DFT results

Formula  Symmetry  Method  Formation energy [eV/atom]
FrZn4P3  P4/mmm  r²SCAN  -0.4